Relaxed structures from a DFT study of Hf(CpH)(NH2) adsorbed on Hf/N-terminated HfN(100)

They can include metastable forms and reference structures, such as a clean host or a free molecule. Learned potentials proposed many of the starting structures, and made any amorphous part.

A slab (C5H8Hf41N41), relaxed in rev-vdW-DF2 with the first 40 atoms held:
95
Lattice="10.1277 0 0 0 10.1277 0 0 0 25" pbc="T T F"
N 0.01 0 6
Hf 5.074 0 6
N 3.048 1.013 6
Hf 8.112 1.013 6
Hf 1.023 2.026 6
N 6.087 2.026 6
Hf 4.061 3.038 6
N 9.125 3.038 6
N 2.035 4.051 6
Hf 7.099 4.051 6
Hf 0.01 5.064 6
N 5.074 5.064 6
Hf 3.048 6.077 6
N 8.112 6.077 6
N 1.023 7.089 6
Hf 6.087 7.089 6
N 4.061 8.102 6
Hf 9.125 8.102 6
Hf 2.035 9.115 6
N 7.099 9.115 6
Hf 0.01 0 8.265
N 5.074 0 8.265
Hf 3.048 1.013 8.265
N 8.112 1.013 8.265
N 1.023 2.026 8.265
Hf 6.087 2.026 8.265
N 4.061 3.038 8.265
Hf 9.125 3.038 8.265
Hf 2.035 4.051 8.265
N 7.099 4.051 8.265
N 0.01 5.064 8.265
Hf 5.074 5.064 8.265
N 3.048 6.077 8.265
Hf 8.112 6.077 8.265
Hf 1.023 7.089 8.265
N 6.087 7.089 8.265
Hf 4.061 8.102 8.265
N 9.125 8.102 8.265
N 2.035 9.115 8.265
Hf 7.099 9.115 8.265
Hf 5.105 0.009 10.53
Hf 0.994 2.013 10.526
N 6.09 2.023 10.549
Hf 4.079 3.028 10.523
Hf 7.107 4.021 10.529
Hf 0.002 5.049 10.524
Hf 3.051 6.076 10.514
Hf 6.099 7.101 10.524
Hf 9.12 8.132 10.53
Hf 2.02 9.123 10.521
N 0.008 0.004 10.564
N 3.049 1.011 10.551
Hf 8.116 1.012 10.62
N 9.12 3.032 10.565
N 2.04 4.043 10.554
N 5.081 5.065 10.551
N 8.114 6.076 10.561
N 1.02 7.086 10.553
N 4.058 8.109 10.557
N 7.107 9.12 10.567
Hf 3.05 1.014 12.69
Hf 2.056 4.056 12.7
Hf 5.073 5.075 12.698
Hf 8.114 6.073 12.708
Hf 1.028 7.068 12.698
Hf 4.052 8.094 12.704
N 8.112 1.014 12.835
N 1.05 2.036 12.793
Hf 6.032 2.047 12.828
N 4.04 3.048 12.829
Hf 9.171 3.107 12.807
N 7.093 4.069 12.815
N 3.052 6.075 12.84
N 9.137 8.073 12.807
Hf 7.068 9.044 12.809
N 2.059 9.103 12.816
N 5.053 10.113 12.818
N 0.022 5.077 12.863
N 6.081 7.072 12.864
Hf 0.06 10.094 12.863
Hf 8.139 1.023 14.961
N 6.175 1.957 15.122
H 0.822 9.175 15.07
C 0.114 9.98 15.332
H 1.174 1.807 15.409
H 5.433 1.392 15.552
H 6.168 2.878 15.577
C 0.746 1.048 16.085
H 8.807 8.459 16.325
C 9.159 9.485 16.27
H 1.546 0.726 16.797
C 9.642 1.547 16.843
C 8.912 0.385 17.203
H 9.657 2.45 17.453
H 8.127 0.348 17.963

A slab (C5H8Hf41N41), relaxed in rev-vdW-DF2 with the first 40 atoms held:
95
Lattice="10.1277 0 0 0 10.1277 0 0 0 25" pbc="T T F"
N 0.01 0 6
Hf 5.074 0 6
N 3.048 1.013 6
Hf 8.112 1.013 6
Hf 1.023 2.026 6
N 6.087 2.026 6
Hf 4.061 3.038 6
N 9.125 3.038 6
N 2.035 4.051 6
Hf 7.099 4.051 6
Hf 0.01 5.064 6
N 5.074 5.064 6
Hf 3.048 6.077 6
N 8.112 6.077 6
N 1.023 7.089 6
Hf 6.087 7.089 6
N 4.061 8.102 6
Hf 9.125 8.102 6
Hf 2.035 9.115 6
N 7.099 9.115 6
Hf 0.01 0 8.265
N 5.074 0 8.265
Hf 3.048 1.013 8.265
N 8.112 1.013 8.265
N 1.023 2.026 8.265
Hf 6.087 2.026 8.265
N 4.061 3.038 8.265
Hf 9.125 3.038 8.265
Hf 2.035 4.051 8.265
N 7.099 4.051 8.265
N 0.01 5.064 8.265
Hf 5.074 5.064 8.265
N 3.048 6.077 8.265
Hf 8.112 6.077 8.265
Hf 1.023 7.089 8.265
N 6.087 7.089 8.265
Hf 4.061 8.102 8.265
N 9.125 8.102 8.265
N 2.035 9.115 8.265
Hf 7.099 9.115 8.265
Hf 5.066 0.028 10.514
Hf 8.1 1.023 10.528
Hf 1.055 2.033 10.537
N 2.035 4.05 10.538
Hf 7.075 4.043 10.519
Hf 0.031 5.049 10.521
Hf 3.058 6.043 10.526
Hf 6.079 7.078 10.516
Hf 9.124 8.103 10.512
Hf 2.046 9.133 10.528
N 0.009 0.004 10.561
N 3.052 1.012 10.58
N 6.082 2.03 10.588
Hf 4.054 3.039 10.624
N 9.125 3.039 10.556
N 5.073 5.054 10.573
N 8.119 6.067 10.555
N 1.028 7.093 10.554
N 4.061 8.102 10.562
N 7.092 9.117 10.552
Hf 9.123 3.041 12.696
Hf 8.13 6.087 12.702
Hf 1.02 7.105 12.697
Hf 4.067 8.086 12.701
Hf 7.108 9.092 12.691
N 5.097 10.103 12.738
Hf 10.123 10.122 12.708
N 8.123 1.008 12.85
N 0.988 2.01 12.823
N 4.04 3.042 12.812
Hf 1.984 4.087 12.825
N 7.144 4.061 12.785
Hf 5.131 5.114 12.822
N 10.111 5.079 12.819
N 3.044 6.103 12.802
N 9.128 8.102 12.844
Hf 3.035 0.965 12.854
Hf 6.125 2.018 12.852
N 6.099 7.102 12.854
N 2.034 9.103 12.855
Hf 3.973 3.118 14.915
H 3.939 9.973 14.975
H 6.351 0.781 15.07
N 2.143 4.272 15.13
C 4.047 0.88 15.333
C 5.489 1.396 15.374
H 2.281 5.259 15.39
H 1.35 3.924 15.676
C 5.585 2.189 16.578
C 3.458 1.126 16.747
H 2.39 1.417 16.717
H 6.475 2.757 16.855
C 4.38 2.225 17.268
H 3.508 0.225 17.402
H 4.21 2.778 18.19

A slab (C5H8Hf41N41), relaxed in rev-vdW-DF2 with the first 40 atoms held:
95
Lattice="10.1277 0 0 0 10.1277 0 0 0 25" pbc="T T F"
N 0.01 0 6
Hf 5.074 0 6
N 3.048 1.013 6
Hf 8.112 1.013 6
Hf 1.023 2.026 6
N 6.087 2.026 6
Hf 4.061 3.038 6
N 9.125 3.038 6
N 2.035 4.051 6
Hf 7.099 4.051 6
Hf 0.01 5.064 6
N 5.074 5.064 6
Hf 3.048 6.077 6
N 8.112 6.077 6
N 1.023 7.089 6
Hf 6.087 7.089 6
N 4.061 8.102 6
Hf 9.125 8.102 6
Hf 2.035 9.115 6
N 7.099 9.115 6
Hf 0.01 0 8.265
N 5.074 0 8.265
Hf 3.048 1.013 8.265
N 8.112 1.013 8.265
N 1.023 2.026 8.265
Hf 6.087 2.026 8.265
N 4.061 3.038 8.265
Hf 9.125 3.038 8.265
Hf 2.035 4.051 8.265
N 7.099 4.051 8.265
N 0.01 5.064 8.265
Hf 5.074 5.064 8.265
N 3.048 6.077 8.265
Hf 8.112 6.077 8.265
Hf 1.023 7.089 8.265
N 6.087 7.089 8.265
Hf 4.061 8.102 8.265
N 9.125 8.102 8.265
N 2.035 9.115 8.265
Hf 7.099 9.115 8.265
Hf 8.111 1.015 10.511
Hf 1.034 2.038 10.518
Hf 4.056 3.06 10.521
Hf 7.085 4.056 10.528
Hf 0.044 5.071 10.524
N 1.023 7.088 10.539
Hf 6.055 7.081 10.514
Hf 9.146 8.089 10.522
Hf 2.047 9.084 10.539
Hf 5.059 10.112 10.525
N 0.016 0.003 10.553
N 3.048 1.011 10.565
N 6.08 2.02 10.557
N 9.127 3.044 10.563
N 2.045 4.056 10.574
N 5.068 5.063 10.587
Hf 3.043 6.08 10.623
N 8.108 6.077 10.55
N 4.06 8.101 10.579
N 7.103 9.108 10.552
Hf 0.003 0.015 12.698
Hf 3.049 1.005 12.712
Hf 6.093 2.007 12.702
Hf 9.111 3.034 12.712
Hf 8.117 6.078 12.684
N 6.117 7.088 12.739
Hf 7.123 9.124 12.688
N 8.116 1.011 12.844
N 4.082 2.996 12.787
Hf 2.021 3.982 12.823
N 7.11 4.044 12.85
N 10.115 5.046 12.799
N 3.032 6.089 12.813
Hf 0.962 7.12 12.823
N 9.094 8.116 12.823
N 2.023 9.151 12.825
N 5.082 0.006 12.856
N 1.019 2.01 12.851
Hf 5.104 5.027 12.851
Hf 4.095 8.134 12.854
Hf 2.932 6.102 14.915
H 5.541 8.069 14.976
H 6.233 5.572 15.069
N 0.909 6.862 15.128
C 4.781 7.362 15.338
C 5.224 5.897 15.369
H 0.2 6.156 15.375
H 0.704 7.702 15.677
C 4.642 5.339 16.569
H 3.363 8.365 16.728
H 4.713 4.284 16.837
C 4.235 7.681 16.753
C 3.903 6.284 17.268
H 4.986 8.175 17.411
H 3.358 6.086 18.19
